Relaxed structures from a DFT study of Ta at the Σ9 (111)/(-1-15)[1-10] asymmetric tilt grain boundary in fcc Cu

They can include metastable forms and reference structures, such as a clean host or a free molecule. Learned potentials proposed many of the starting structures, and made any amorphous part.

A periodic cell (Cu215Ta), relaxed in r2SCAN with the first 36 atoms held:
216
Lattice="7.5851 0 0 0 13.1378 0 0 6.1468 25.0538" pbc="T T T"
Cu 1.896 10.55 0.314
Cu 4.425 10.55 0.314
Cu 6.953 10.55 0.314
Cu 0.632 3.901 0.611
Cu 3.16 3.901 0.611
Cu 5.689 3.901 0.611
Cu 0.632 8.397 0.719
Cu 3.16 8.397 0.719
Cu 5.689 8.397 0.719
Cu 0.632 12.744 0.746
Cu 3.16 12.744 0.746
Cu 5.689 12.744 0.746
Cu 1.896 1.789 0.836
Cu 4.425 1.789 0.836
Cu 6.953 1.789 0.836
Cu 1.896 6.117 0.781
Cu 4.425 6.117 0.781
Cu 6.953 6.117 0.781
Cu 0.632 15.671 23.063
Cu 3.16 15.671 23.063
Cu 5.689 15.671 23.063
Cu 1.896 9.427 23.231
Cu 4.425 9.427 23.231
Cu 6.953 9.427 23.231
Cu 0.632 18.055 23.549
Cu 3.16 18.055 23.549
Cu 5.689 18.055 23.549
Cu 0.632 11.553 23.761
Cu 3.16 11.553 23.761
Cu 5.689 11.553 23.761
Cu 0.632 7.413 23.896
Cu 3.16 7.413 23.896
Cu 5.689 7.413 23.896
Cu 1.896 13.727 23.872
Cu 4.425 13.727 23.872
Cu 6.953 13.727 23.872
Cu 0.636 9.895 2.622
Cu 3.164 9.895 2.621
Cu 5.693 9.895 2.623
Cu 1.899 12.023 2.741
Cu 4.428 12.025 2.743
Cu 6.956 12.025 2.744
Cu 0.636 1.073 2.838
Cu 3.164 1.073 2.838
Cu 5.692 1.074 2.837
Cu 1.902 3.284 2.789
Cu 4.431 3.286 2.788
Cu 6.958 3.286 2.788
Cu 0.635 5.436 2.8
Cu 3.165 5.435 2.8
Cu 5.693 5.437 2.802
Cu 1.9 7.66 2.759
Cu 4.429 7.661 2.756
Cu 6.957 7.661 2.756
Cu 1.905 9.144 4.741
Cu 4.433 9.143 4.74
Cu 6.963 9.142 4.74
Cu 0.64 6.929 4.809
Cu 3.17 6.928 4.807
Cu 5.698 6.93 4.807
Cu 0.64 11.308 4.784
Cu 3.168 11.308 4.784
Cu 5.697 11.308 4.786
Cu 0.641 2.548 4.866
Cu 3.171 2.548 4.867
Cu 5.699 2.55 4.865
Cu 1.905 4.728 4.868
Cu 4.434 4.727 4.873
Cu 6.961 4.727 4.874
Cu 1.905 13.489 4.852
Cu 4.433 13.491 4.851
Cu 6.961 13.491 4.851
Cu 0.641 8.404 6.819
Cu 3.17 8.403 6.818
Cu 5.698 8.404 6.816
Cu 1.905 10.58 6.845
Cu 4.432 10.579 6.844
Cu 6.963 10.578 6.844
Cu 1.907 1.816 6.928
Cu 4.437 1.817 6.929
Cu 6.963 1.817 6.929
Cu 0.644 3.987 6.949
Cu 1.906 6.201 6.875
Cu 4.435 6.202 6.878
Cu 6.96 6.202 6.88
Cu 0.641 12.769 6.878
Cu 3.172 12.769 6.878
Cu 5.699 12.769 6.877
Cu 3.169 3.988 6.95
Cu 5.698 3.987 6.954
Cu 0.647 5.469 8.929
Cu 3.173 5.471 8.929
Cu 5.701 5.468 8.93
Cu 1.911 7.69 8.884
Cu 4.441 7.693 8.885
Cu 6.964 7.693 8.886
Cu 0.645 9.843 8.916
Cu 3.174 9.844 8.916
Cu 5.702 9.844 8.916
Cu 1.912 12.049 8.894
Cu 4.441 12.046 8.896
Cu 6.967 12.047 8.895
Cu 0.647 14.239 8.976
Cu 3.176 14.24 8.975
Cu 5.705 14.237 8.979
Cu 1.91 3.233 9.068
Cu 4.437 3.235 9.064
Cu 6.969 3.236 9.063
Cu 0.648 7.004 10.905
Cu 3.182 7.005 10.906
Cu 5.708 6.996 10.906
Cu 0.656 11.323 10.905
Cu 3.176 11.323 10.906
Cu 5.71 11.324 10.909
Cu 1.913 4.729 10.968
Cu 4.442 4.729 10.966
Cu 6.968 4.729 10.965
Cu 1.916 13.51 10.975
Cu 4.441 13.509 10.976
Cu 6.975 13.509 10.978
Cu 1.917 9.204 11.064
Cu 4.448 9.208 11.074
Cu 6.971 9.208 11.074
Cu 5.706 15.717 11.331
Cu 0.649 15.718 11.373
Cu 3.177 15.716 11.371
Cu 0.635 5.54 12.861
Cu 3.179 5.54 12.862
Cu 5.699 5.535 12.873
Cu 1.912 11.879 12.919
Cu 4.439 11.877 12.898
Cu 6.973 11.875 12.9
Cu 1.911 7.679 12.965
Cu 4.447 7.702 12.982
Cu 6.956 7.701 12.982
Cu 1.915 14.403 13.201
Cu 4.462 14.426 13.191
Cu 6.957 14.427 13.193
Cu 0.645 9.806 13.428
Cu 3.171 9.806 13.415
Cu 5.701 9.832 13.467
Cu 1.906 3.624 13.713
Cu 4.433 3.64 13.75
Cu 6.966 3.642 13.752
Cu 5.709 12.821 14.715
Cu 0.612 12.867 14.706
Cu 3.217 12.871 14.702
Cu 1.904 6.029 14.836
Cu 4.432 6.124 14.852
Cu 6.963 6.12 14.852
Cu 1.899 8.39 15.263
Cu 6.964 8.543 15.285
Cu 4.423 8.551 15.285
Cu 0.65 15.193 15.279
Cu 3.175 15.196 15.278
Cu 5.705 15.173 15.279
Ta 1.917 10.874 15.629
Cu 6.936 10.944 15.738
Cu 4.477 10.955 15.741
Cu 0.631 4.353 15.987
Cu 3.179 4.354 15.987
Cu 5.697 4.361 15.969
Cu 1.914 13.456 16.722
Cu 4.443 13.454 16.733
Cu 6.967 13.453 16.734
Cu 0.639 6.864 16.814
Cu 3.17 6.867 16.814
Cu 5.697 6.904 16.81
Cu 0.627 9.257 17.335
Cu 3.179 9.26 17.339
Cu 5.694 9.298 17.339
Cu 1.906 15.847 17.383
Cu 4.437 15.84 17.38
Cu 6.96 15.839 17.38
Cu 0.638 11.652 17.898
Cu 3.18 11.653 17.9
Cu 5.701 11.666 17.914
Cu 1.904 5.128 18.037
Cu 4.437 5.131 18.032
Cu 6.954 5.131 18.032
Cu 0.647 14.164 18.779
Cu 3.172 14.165 18.781
Cu 5.701 14.163 18.777
Cu 1.905 7.617 18.867
Cu 4.441 7.613 18.875
Cu 6.952 7.615 18.874
Cu 1.902 9.988 19.409
Cu 4.431 9.988 19.42
Cu 6.959 9.989 19.418
Cu 0.638 16.586 19.425
Cu 3.17 16.585 19.425
Cu 5.696 16.59 19.426
Cu 1.903 12.388 19.94
Cu 4.435 12.392 19.954
Cu 6.958 12.392 19.953
Cu 0.634 5.85 20.064
Cu 3.165 5.848 20.065
Cu 5.692 5.839 20.077
Cu 4.436 14.948 20.841
Cu 6.961 14.948 20.84
Cu 1.906 14.953 20.847
Cu 0.638 8.377 21.005
Cu 3.164 8.378 21.007
Cu 5.694 8.382 21.017
Cu 0.633 10.762 21.45
Cu 3.156 10.762 21.45
Cu 5.687 10.768 21.455
Cu 1.897 17.286 21.507
Cu 4.423 17.28 21.513
Cu 6.957 17.28 21.511
Cu 0.64 13.164 21.896
Cu 3.167 13.163 21.896
Cu 5.696 13.169 21.907
Cu 1.897 6.534 22.052
Cu 4.424 6.535 22.051
Cu 6.954 6.534 22.051

A periodic cell (Cu215Ta), relaxed in r2SCAN with the first 36 atoms held:
216
Lattice="7.5851 0 0 0 13.1378 0 0 6.1468 25.0538" pbc="T T T"
Cu 1.896 10.55 0.314
Cu 4.425 10.55 0.314
Cu 6.953 10.55 0.314
Cu 0.632 3.901 0.611
Cu 3.16 3.901 0.611
Cu 5.689 3.901 0.611
Cu 0.632 8.397 0.719
Cu 3.16 8.397 0.719
Cu 5.689 8.397 0.719
Cu 0.632 12.744 0.746
Cu 3.16 12.744 0.746
Cu 5.689 12.744 0.746
Cu 1.896 1.789 0.836
Cu 4.425 1.789 0.836
Cu 6.953 1.789 0.836
Cu 1.896 6.117 0.781
Cu 4.425 6.117 0.781
Cu 6.953 6.117 0.781
Cu 0.632 15.671 23.063
Cu 3.16 15.671 23.063
Cu 5.689 15.671 23.063
Cu 1.896 9.427 23.231
Cu 4.425 9.427 23.231
Cu 6.953 9.427 23.231
Cu 0.632 18.055 23.549
Cu 3.16 18.055 23.549
Cu 5.689 18.055 23.549
Cu 0.632 11.553 23.761
Cu 3.16 11.553 23.761
Cu 5.689 11.553 23.761
Cu 0.632 7.413 23.896
Cu 3.16 7.413 23.896
Cu 5.689 7.413 23.896
Cu 1.896 13.727 23.872
Cu 4.425 13.727 23.872
Cu 6.953 13.727 23.872
Cu 0.636 9.885 2.627
Cu 3.166 9.885 2.627
Cu 5.693 9.888 2.624
Cu 1.901 12.013 2.728
Cu 4.429 12.02 2.736
Cu 6.957 12.019 2.737
Cu 0.637 1.074 2.829
Cu 3.166 1.075 2.828
Cu 5.694 1.074 2.829
Cu 1.903 3.287 2.784
Cu 4.431 3.287 2.786
Cu 6.959 3.287 2.787
Cu 0.638 5.434 2.806
Cu 3.166 5.433 2.807
Cu 5.695 5.437 2.795
Cu 1.901 7.656 2.759
Cu 4.429 7.655 2.762
Cu 6.958 7.655 2.761
Cu 4.434 9.129 4.748
Cu 6.963 9.13 4.748
Cu 0.644 6.921 4.819
Cu 3.169 6.92 4.819
Cu 5.699 6.923 4.817
Cu 1.906 9.127 4.751
Cu 0.641 11.291 4.771
Cu 3.17 11.291 4.771
Cu 5.698 11.297 4.776
Cu 1.906 13.479 4.817
Cu 4.435 13.493 4.831
Cu 6.961 13.494 4.832
Cu 0.644 2.552 4.857
Cu 3.172 2.552 4.856
Cu 5.7 2.554 4.862
Cu 1.907 4.724 4.882
Cu 4.441 4.729 4.873
Cu 6.959 4.727 4.875
Cu 0.642 8.392 6.84
Cu 3.171 8.39 6.84
Cu 5.698 8.395 6.836
Cu 1.907 10.553 6.841
Cu 4.436 10.555 6.842
Cu 6.963 10.555 6.842
Cu 0.642 12.742 6.821
Cu 3.177 12.742 6.822
Cu 5.701 12.764 6.838
Cu 1.911 1.796 6.893
Cu 4.442 1.823 6.91
Cu 6.963 1.824 6.911
Cu 1.904 6.202 6.897
Cu 4.434 6.205 6.89
Cu 6.961 6.206 6.89
Cu 0.635 3.99 6.972
Cu 3.177 3.991 6.97
Cu 5.699 3.996 6.968
Cu 1.913 12.036 8.836
Cu 4.454 12.023 8.84
Cu 6.957 12.022 8.84
Cu 5.7 5.495 8.946
Cu 1.908 7.712 8.921
Cu 4.442 7.715 8.914
Cu 6.96 7.715 8.915
Cu 0.609 14.153 8.903
Cu 3.215 14.156 8.904
Cu 5.705 14.204 8.939
Cu 0.632 5.513 8.957
Cu 3.183 5.516 8.955
Cu 0.646 9.843 8.953
Cu 3.173 9.841 8.953
Cu 5.703 9.839 8.954
Cu 4.473 3.213 9.109
Cu 6.93 3.211 9.118
Ta 1.908 3.194 9.216
Cu 0.652 11.45 10.839
Cu 3.177 11.448 10.84
Cu 5.707 11.444 10.848
Cu 5.703 7.08 10.95
Cu 1.911 13.68 10.941
Cu 4.431 4.793 10.977
Cu 6.971 4.796 10.979
Cu 1.908 4.911 11.05
Cu 0.638 7.112 10.96
Cu 3.182 7.113 10.96
Cu 4.436 13.632 10.975
Cu 6.973 13.633 10.974
Cu 1.915 9.338 11.177
Cu 4.447 9.33 11.169
Cu 6.97 9.332 11.172
Cu 5.705 15.811 11.515
Cu 0.647 15.848 11.582
Cu 3.18 15.846 11.578
Cu 1.912 11.892 12.831
Cu 4.438 11.885 12.843
Cu 6.972 11.886 12.842
Cu 0.619 5.589 12.93
Cu 3.19 5.588 12.93
Cu 5.696 5.568 12.895
Cu 1.903 7.759 13.035
Cu 4.437 7.765 13.036
Cu 6.953 7.764 13.037
Cu 1.918 14.367 13.255
Cu 4.455 14.367 13.265
Cu 6.965 14.368 13.265
Cu 0.648 9.897 13.612
Cu 3.173 9.897 13.61
Cu 5.704 9.899 13.607
Cu 1.906 3.642 13.772
Cu 4.442 3.631 13.778
Cu 6.956 3.631 13.779
Cu 0.65 12.727 14.719
Cu 3.175 12.727 14.719
Cu 5.705 12.718 14.728
Cu 1.902 6.119 14.893
Cu 4.443 6.117 14.897
Cu 6.947 6.116 14.897
Cu 1.914 8.515 15.349
Cu 4.443 8.512 15.348
Cu 6.97 8.511 15.349
Cu 0.647 15.133 15.288
Cu 3.175 15.132 15.29
Cu 5.703 15.125 15.307
Cu 1.907 10.902 15.799
Cu 4.433 10.897 15.797
Cu 6.967 10.897 15.797
Cu 0.637 4.337 15.968
Cu 3.167 4.336 15.967
Cu 5.694 4.332 15.982
Cu 1.908 13.427 16.718
Cu 4.434 13.425 16.719
Cu 6.968 13.426 16.719
Cu 0.641 6.886 16.851
Cu 3.171 6.886 16.851
Cu 5.698 6.886 16.861
Cu 0.644 9.281 17.38
Cu 3.17 9.281 17.379
Cu 5.7 9.284 17.375
Cu 1.904 15.827 17.374
Cu 4.429 15.826 17.378
Cu 6.965 15.827 17.378
Cu 0.638 11.657 17.918
Cu 3.166 11.657 17.918
Cu 5.696 11.659 17.916
Cu 1.901 5.117 18.024
Cu 4.427 5.115 18.029
Cu 6.96 5.116 18.03
Cu 0.64 14.156 18.769
Cu 3.168 14.156 18.769
Cu 5.697 14.156 18.766
Cu 1.905 7.62 18.898
Cu 4.432 7.622 18.898
Cu 6.962 7.623 18.898
Cu 1.9 9.994 19.439
Cu 4.43 9.995 19.437
Cu 6.955 9.995 19.437
Cu 0.639 16.582 19.422
Cu 3.164 16.581 19.422
Cu 5.694 16.58 19.419
Cu 1.9 12.393 19.953
Cu 4.428 12.394 19.953
Cu 6.957 12.395 19.954
Cu 0.635 5.838 20.066
Cu 3.163 5.839 20.066
Cu 5.691 5.839 20.064
Cu 1.902 14.945 20.834
Cu 4.431 14.946 20.833
Cu 6.959 14.947 20.834
Cu 0.636 8.383 21.032
Cu 3.165 8.382 21.031
Cu 5.693 8.383 21.032
Cu 0.628 10.771 21.461
Cu 3.158 10.77 21.461
Cu 5.686 10.772 21.461
Cu 1.897 17.277 21.51
Cu 4.426 17.276 21.509
Cu 6.953 17.276 21.509
Cu 0.637 13.169 21.903
Cu 3.165 13.169 21.903
Cu 5.693 13.171 21.902
Cu 1.897 6.529 22.05
Cu 6.953 6.528 22.049
Cu 4.426 6.527 22.05

A periodic cell (Cu215Ta), relaxed in r2SCAN with the first 36 atoms held:
216
Lattice="7.5851 0 0 0 13.1378 0 0 6.1468 25.0538" pbc="T T T"
Cu 1.896 10.55 0.314
Cu 4.425 10.55 0.314
Cu 6.953 10.55 0.314
Cu 0.632 3.901 0.611
Cu 3.16 3.901 0.611
Cu 5.689 3.901 0.611
Cu 0.632 8.397 0.719
Cu 3.16 8.397 0.719
Cu 5.689 8.397 0.719
Cu 0.632 12.744 0.746
Cu 3.16 12.744 0.746
Cu 5.689 12.744 0.746
Cu 1.896 1.789 0.836
Cu 4.425 1.789 0.836
Cu 6.953 1.789 0.836
Cu 1.896 6.117 0.781
Cu 4.425 6.117 0.781
Cu 6.953 6.117 0.781
Cu 0.632 15.671 23.063
Cu 3.16 15.671 23.063
Cu 5.689 15.671 23.063
Cu 1.896 9.427 23.231
Cu 4.425 9.427 23.231
Cu 6.953 9.427 23.231
Cu 0.632 18.055 23.549
Cu 3.16 18.055 23.549
Cu 5.689 18.055 23.549
Cu 0.632 11.553 23.761
Cu 3.16 11.553 23.761
Cu 5.689 11.553 23.761
Cu 0.632 7.413 23.896
Cu 3.16 7.413 23.896
Cu 5.689 7.413 23.896
Cu 1.896 13.727 23.872
Cu 4.425 13.727 23.872
Cu 6.953 13.727 23.872
Cu 0.634 9.902 2.619
Cu 3.162 9.903 2.618
Cu 5.693 9.904 2.618
Cu 1.899 12.033 2.738
Cu 4.427 12.033 2.736
Cu 6.955 12.033 2.739
Cu 0.635 1.087 2.829
Cu 3.163 1.087 2.829
Cu 5.693 1.087 2.829
Cu 1.9 3.3 2.782
Cu 4.429 3.298 2.786
Cu 6.959 3.299 2.782
Cu 0.636 5.449 2.803
Cu 3.165 5.447 2.804
Cu 5.691 5.447 2.803
Cu 1.898 7.67 2.757
Cu 4.428 7.67 2.757
Cu 6.957 7.67 2.757
Cu 1.904 9.156 4.742
Cu 4.432 9.159 4.739
Cu 6.96 9.156 4.742
Cu 0.641 6.947 4.812
Cu 3.167 6.949 4.807
Cu 5.698 6.949 4.808
Cu 0.639 11.321 4.773
Cu 3.168 11.322 4.777
Cu 5.695 11.323 4.777
Cu 1.903 13.511 4.829
Cu 4.432 13.515 4.828
Cu 6.96 13.512 4.83
Cu 0.64 2.573 4.856
Cu 3.168 2.572 4.858
Cu 5.699 2.573 4.857
Cu 1.904 4.747 4.873
Cu 4.433 4.748 4.88
Cu 6.96 4.747 4.872
Cu 0.64 8.424 6.828
Cu 3.173 8.428 6.826
Cu 5.694 8.428 6.827
Cu 1.905 10.596 6.837
Cu 4.433 10.598 6.843
Cu 6.961 10.597 6.837
Cu 0.642 12.794 6.835
Cu 3.172 12.802 6.837
Cu 5.697 12.802 6.838
Cu 1.906 1.845 6.906
Cu 6.964 1.845 6.908
Cu 4.436 1.851 6.915
Cu 1.906 6.231 6.879
Cu 4.434 6.242 6.872
Cu 6.961 6.231 6.879
Cu 0.642 4.018 6.952
Cu 3.17 4.016 6.958
Cu 5.698 4.016 6.958
Cu 1.913 12.094 8.833
Cu 4.44 12.098 8.839
Cu 6.966 12.094 8.833
Cu 0.645 5.52 8.929
Cu 3.188 5.523 8.914
Cu 5.686 5.522 8.914
Cu 1.919 7.731 8.895
Cu 4.437 7.732 8.925
Cu 6.955 7.732 8.899
Cu 0.644 9.865 8.93
Cu 3.173 9.87 8.931
Cu 5.701 9.871 8.931
Cu 0.647 14.264 8.939
Cu 3.176 14.276 8.949
Cu 5.703 14.276 8.95
Cu 1.908 3.25 9.052
Cu 6.971 3.25 9.053
Cu 4.44 3.269 9.098
Cu 0.65 11.428 10.811
Cu 3.183 11.424 10.817
Cu 5.703 11.424 10.818
Cu 1.959 4.775 10.896
Cu 6.914 4.776 10.896
Cu 0.647 7.144 10.918
Cu 1.906 13.601 10.946
Cu 6.975 13.602 10.946
Cu 4.437 4.795 10.969
Cu 3.168 7.071 10.96
Cu 5.707 7.066 10.962
Cu 4.44 13.602 10.957
Cu 1.922 9.333 11.159
Cu 4.445 9.302 11.159
Cu 6.968 9.331 11.161
Cu 3.176 15.77 11.446
Cu 5.702 15.769 11.446
Cu 0.646 15.83 11.534
Cu 1.912 11.831 12.81
Cu 6.971 11.835 12.81
Cu 4.441 11.864 12.81
Ta 0.642 5.5 12.899
Cu 3.197 5.542 12.914
Cu 5.671 5.536 12.917
Cu 1.916 7.797 13.047
Cu 6.939 7.791 13.048
Cu 4.429 7.765 13.056
Cu 1.921 14.29 13.233
Cu 4.446 14.343 13.238
Cu 6.971 14.292 13.234
Cu 0.647 9.902 13.677
Cu 3.186 9.914 13.676
Cu 5.694 9.915 13.677
Cu 1.964 3.507 13.762
Cu 6.906 3.507 13.767
Cu 4.433 3.581 13.766
Cu 0.649 12.662 14.706
Cu 3.178 12.665 14.706
Cu 5.704 12.667 14.706
Cu 1.966 6.146 14.944
Cu 4.436 6.105 14.921
Cu 6.908 6.144 14.947
Cu 0.648 15.069 15.277
Cu 3.189 15.055 15.3
Cu 5.69 15.057 15.301
Cu 1.924 8.511 15.384
Cu 4.449 8.495 15.386
Cu 6.974 8.51 15.383
Cu 1.909 10.881 15.846
Cu 4.437 10.882 15.849
Cu 6.965 10.881 15.845
Cu 0.643 4.312 15.884
Cu 3.173 4.287 15.951
Cu 5.694 4.287 15.953
Cu 1.909 13.386 16.71
Cu 4.437 13.369 16.725
Cu 6.966 13.388 16.71
Cu 0.647 6.873 16.878
Cu 3.194 6.882 16.915
Cu 5.686 6.881 16.916
Cu 0.647 9.264 17.414
Cu 3.175 9.265 17.417
Cu 5.705 9.265 17.415
Cu 1.898 15.8 17.354
Cu 4.435 15.79 17.365
Cu 6.971 15.8 17.355
Cu 0.639 11.644 17.945
Cu 5.701 11.64 17.95
Cu 1.901 5.081 18.002
Cu 4.432 5.076 18.012
Cu 6.966 5.081 18.001
Cu 3.163 11.639 17.951
Cu 0.641 14.138 18.76
Cu 3.167 14.138 18.759
Cu 5.7 14.138 18.76
Cu 1.907 7.607 18.927
Cu 6.967 7.608 18.928
Cu 4.436 7.619 18.962
Cu 0.638 16.561 19.406
Cu 3.164 16.559 19.409
Cu 5.696 16.559 19.408
Cu 1.899 9.984 19.466
Cu 4.432 9.989 19.458
Cu 6.963 9.984 19.467
Cu 1.899 12.391 19.967
Cu 4.429 12.393 19.968
Cu 6.958 12.392 19.968
Cu 0.636 5.811 20.055
Cu 3.164 5.809 20.055
Cu 5.695 5.809 20.054
Cu 1.902 14.937 20.826
Cu 4.431 14.938 20.827
Cu 6.959 14.938 20.826
Cu 0.639 8.376 21.056
Cu 3.163 8.384 21.064
Cu 5.699 8.384 21.062
Cu 0.631 10.774 21.472
Cu 3.163 10.773 21.47
Cu 5.686 10.774 21.471
Cu 1.897 17.263 21.504
Cu 4.426 17.264 21.506
Cu 6.955 17.264 21.504
Cu 0.636 13.172 21.909
Cu 3.165 13.172 21.908
Cu 5.694 13.173 21.908
Cu 1.898 6.513 22.044
Cu 4.426 6.516 22.043
Cu 6.954 6.513 22.044

A slab (Cu215Ta), relaxed in r2SCAN with the first 36 atoms held:
216
Lattice="7.5851 0 0 0 13.1378 0 0 0 36.36" pbc="T T F"
Cu 0.634 2.524 16.839
Cu 3.162 2.524 16.839
Cu 5.69 2.524 16.839
Cu 1.898 9.424 17.022
Cu 4.426 9.424 17.022
Cu 6.955 9.424 17.022
Cu 0.634 4.901 17.358
Cu 3.162 4.901 17.358
Cu 5.69 4.901 17.358
Cu 0.634 11.555 17.568
Cu 3.162 11.555 17.568
Cu 5.69 11.555 17.568
Cu 1.898 0.599 17.704
Cu 4.426 0.599 17.704
Cu 6.955 0.599 17.704
Cu 0.634 7.413 17.713
Cu 3.162 7.413 17.713
Cu 5.69 7.413 17.713
Cu 1.898 3.541 19.184
Cu 4.426 3.541 19.184
Cu 6.955 3.541 19.184
Cu 0.634 10.026 19.457
Cu 3.162 10.026 19.457
Cu 5.69 10.026 19.457
Cu 0.634 1.389 19.61
Cu 3.162 1.389 19.61
Cu 5.69 1.389 19.61
Cu 0.634 5.734 19.612
Cu 3.162 5.734 19.612
Cu 5.69 5.734 19.612
Cu 1.898 12.249 19.642
Cu 4.426 12.249 19.642
Cu 6.955 12.249 19.642
Cu 1.898 7.91 19.709
Cu 4.426 7.91 19.709
Cu 6.955 7.91 19.709
Cu 1.938 11.867 6.296
Cu 6.952 11.87 6.294
Cu 4.447 11.896 6.439
Cu 0.649 5.745 6.519
Cu 3.183 5.732 6.521
Cu 5.701 5.734 6.521
Cu 1.916 7.933 6.787
Cu 4.439 7.946 6.803
Cu 6.965 7.934 6.788
Cu 1.939 1.318 6.939
Cu 6.956 1.318 6.939
Cu 4.447 1.26 7.007
Cu 0.651 10.056 7.532
Cu 3.182 10.069 7.548
Cu 5.707 10.066 7.547
Cu 1.911 3.807 7.609
Cu 4.441 3.769 7.587
Cu 6.971 3.808 7.61
Ta 0.651 12.674 8.275
Cu 3.201 12.691 8.341
Cu 5.688 12.692 8.342
Cu 1.915 6.178 8.534
Cu 4.442 6.169 8.538
Cu 6.969 6.179 8.534
Cu 3.178 2.05 8.979
Cu 5.709 2.05 8.979
Cu 0.65 2.083 8.991
Cu 1.916 8.558 9.14
Cu 6.976 8.557 9.14
Cu 4.445 8.566 9.15
Cu 1.942 10.937 9.706
Cu 6.937 10.934 9.707
Cu 4.439 10.967 9.69
Cu 0.648 4.445 9.777
Cu 3.176 4.418 9.764
Cu 5.706 4.418 9.765
Cu 1.936 0.322 10.43
Cu 4.44 0.305 10.407
Cu 6.947 0.318 10.432
Cu 0.649 6.894 10.573
Cu 3.177 6.886 10.569
Cu 5.707 6.886 10.568
Cu 1.911 2.721 11.105
Cu 4.439 2.711 11.1
Cu 6.966 2.719 11.104
Cu 0.647 9.296 11.186
Cu 3.186 9.282 11.195
Cu 5.694 9.282 11.196
Cu 0.644 11.715 11.742
Cu 1.909 5.147 11.833
Cu 6.964 5.146 11.831
Cu 4.436 5.15 11.827
Cu 3.176 11.705 11.761
Cu 5.695 11.706 11.761
Cu 0.643 1.037 12.505
Cu 3.181 1.037 12.516
Cu 5.691 1.036 12.514
Cu 1.911 7.619 12.656
Cu 4.438 7.609 12.67
Cu 6.966 7.62 12.655
Cu 3.172 3.45 13.18
Cu 5.697 3.45 13.18
Cu 0.642 3.452 13.183
Cu 1.904 10.012 13.232
Cu 4.433 10.009 13.241
Cu 6.962 10.013 13.233
Cu 1.901 12.435 13.773
Cu 4.431 12.434 13.776
Cu 6.961 12.435 13.774
Cu 3.166 5.848 13.873
Cu 5.7 5.848 13.873
Cu 0.639 5.858 13.869
Cu 1.906 1.81 14.591
Cu 4.434 1.816 14.61
Cu 6.961 1.811 14.591
Cu 0.64 8.385 14.809
Cu 3.167 8.384 14.811
Cu 5.699 8.384 14.811
Cu 1.899 4.139 15.294
Cu 4.43 4.143 15.291
Cu 6.96 4.139 15.295
Cu 0.632 10.787 15.257
Cu 3.16 10.785 15.26
Cu 5.688 10.785 15.26
Cu 0.638 0.061 15.727
Cu 3.167 0.057 15.727
Cu 5.695 0.057 15.727
Cu 1.899 6.533 15.862
Cu 4.428 6.533 15.862
Cu 6.958 6.533 15.862
Cu 0.639 2.892 21.51
Cu 3.168 2.891 21.512
Cu 5.696 2.891 21.511
Cu 1.903 0.658 21.645
Cu 4.431 0.658 21.644
Cu 6.961 0.658 21.645
Cu 1.903 5.021 21.62
Cu 4.431 5.021 21.62
Cu 6.96 5.021 21.62
Cu 1.905 9.425 21.642
Cu 4.433 9.425 21.643
Cu 6.962 9.425 21.642
Cu 0.639 7.206 21.716
Cu 3.167 7.205 21.716
Cu 5.696 7.205 21.715
Cu 0.64 11.579 21.662
Cu 3.168 11.578 21.663
Cu 5.696 11.578 21.663
Cu 1.912 2.144 23.637
Cu 4.441 2.143 23.637
Cu 6.97 2.144 23.637
Cu 0.647 4.31 23.671
Cu 3.175 4.31 23.67
Cu 5.704 4.31 23.67
Cu 1.91 6.488 23.738
Cu 4.439 6.488 23.738
Cu 6.967 6.488 23.738
Cu 0.647 8.694 23.722
Cu 3.176 8.693 23.722
Cu 5.704 8.693 23.722
Cu 1.911 10.878 23.722
Cu 4.44 10.878 23.723
Cu 6.968 10.878 23.721
Cu 0.647 13.073 23.699
Cu 3.176 13.073 23.697
Cu 5.704 13.073 23.697
Cu 0.647 1.406 25.727
Cu 3.176 1.406 25.726
Cu 5.705 1.406 25.726
Cu 1.912 3.588 25.738
Cu 4.44 3.588 25.737
Cu 6.968 3.588 25.738
Cu 0.648 5.766 25.781
Cu 3.176 5.766 25.781
Cu 5.705 5.766 25.781
Cu 1.912 7.961 25.785
Cu 4.441 7.961 25.786
Cu 6.969 7.961 25.786
Cu 0.647 10.153 25.783
Cu 3.175 10.153 25.783
Cu 5.704 10.153 25.783
Cu 1.911 12.348 25.767
Cu 4.439 12.348 25.767
Cu 6.967 12.348 25.767
Cu 1.922 0.681 27.8
Cu 4.45 0.681 27.8
Cu 6.978 0.681 27.8
Cu 0.656 2.865 27.798
Cu 3.185 2.865 27.798
Cu 5.713 2.866 27.798
Cu 1.921 5.047 27.828
Cu 4.449 5.047 27.827
Cu 6.977 5.047 27.828
Cu 0.657 7.238 27.84
Cu 3.186 7.238 27.84
Cu 5.714 7.238 27.84
Cu 1.921 9.43 27.84
Cu 4.449 9.43 27.839
Cu 6.977 9.43 27.84
Cu 0.657 11.623 27.826
Cu 3.185 11.623 27.826
Cu 5.713 11.623 27.826
Cu 1.925 2.138 29.845
Cu 4.454 2.138 29.845
Cu 6.982 2.138 29.845
Cu 3.19 13.091 29.85
Cu 5.718 13.091 29.85
Cu 0.661 4.32 29.863
Cu 3.189 4.32 29.862
Cu 5.717 4.32 29.862
Cu 1.926 6.51 29.879
Cu 4.454 6.51 29.879
Cu 6.982 6.51 29.879
Cu 0.661 8.703 29.881
Cu 3.189 8.703 29.881
Cu 5.717 8.703 29.881
Cu 1.925 10.898 29.871
Cu 4.454 10.898 29.872
Cu 6.982 10.898 29.871
Cu 0.662 13.091 29.85
